{"formula": "Al5O8", "sg": "P63mc", "xc": "r²SCAN", "number of electrons in occupied 3p states per Al atom": 0.7, "Al 3p-band center vs. E_F (occupied states) [eV]": -4.19, "number of electrons in occupied 2p states per O atom": 5.1, "O 2p-band center vs. E_F (occupied states) [eV]": -3.06}
{"formula": "tetragonal ZrY4As5", "sg": "I4/m", "xc": "r²SCAN", "R(450 nm) [%]": 39, "R(550 nm) [%]": 39, "R(633 nm) [%]": 37, "R(650 nm) [%]": 37}
{"formula": "C7H5O2Cl", "sg": "P21", "xc": "r2SCAN+rVV10", "m_e* [m0]": 5.10}
{"formula": "orthorhombic Sn3CuCa", "sg": "Cmmm", "xc": "r²SCAN", "L* (CIELAB colour)": 82, "a* coordinate in CIELAB color space": 0.00, "yellowness (b*)": 2, "C*_ab": 2}
{"formula": "orthorhombic Pd4Y3Ge4", "sg": "Immm", "xc": "r²SCAN", "number of electrons in occupied 4d states per Y atom": 1.9, "Y 4d-band center vs. E_F (occupied states) [eV]": -2.47, "number of electrons in occupied 4d states per Pd atom": 9.3, "Pd 4d-band center vs. E_F (occupied states) [eV]": -3.63, "number of electrons in occupied 4s states per Ge atom": 1.4, "Ge 4s-band center vs. E_F (occupied states) [eV]": -9.12}
{"formula": "tetragonal Sb2O9S2", "sg": "P41212", "xc": "r²SCAN", "compression modulus [GPa]": 20}
{"formula": "monoclinic OsAsSe", "sg": "P21/c", "xc": "r²SCAN", "number of electrons in occupied 5d states per Os atom": 7.0, "barycentre of the filled part of the Os 5d band referenced to the valence band edge E_v [eV]": -2.57, "number of electrons in occupied 4s states per As atom": 1.7, "barycentre of the filled part of the As 4s band referenced to the valence band edge E_v [eV]": -10.97, "number of electrons in occupied 4p states per As atom": 3.3, "barycentre of the filled part of the As 4p band referenced to the valence band edge E_v [eV]": -3.52}
{"formula": "Sr3AcMn2O8", "sg": "Amm2", "xc": "r2SCAN+U", "magnetic moment per atom [μB per atom]": 0.50}
{"formula": "tetragonal Al11Zr5", "sg": "P4mm", "xc": "r²SCAN", "atomic volume [Å^3/atom]": 17.7}
{"formula": "K2PdBr4Cl2", "sg": "C2/m", "xc": "r2SCAN+rVV10", "E_f [eV/atom]": -1.23}
{"formula": "tetragonal Mo3Y2O12", "sg": "P-421m", "xc": "r²SCAN", "C11 [GPa]": 114, "C12 [GPa]": 45.8, "C13 [GPa]": 39.6, "C33 [GPa]": 113, "C44 [GPa]": 29.7, "C66 [GPa]": 35.0}
{"formula": "orthorhombic Sr2BaAs4", "sg": "Fdd2", "xc": "r2SCAN+rVV10", "electron effective mass m_n* (density of states) [m0]": 0.73, "effective conduction band density of states (300 K) [per cm³]": 1.6e+19, "gap to the next-higher conduction band [eV]": 0.13, "hole mass [m0]": 2.0, "hole density-of-states effective mass [m0]": 4.1, "valence band effective density of states N_v at 300 K [per cm³]": 2.1e+20}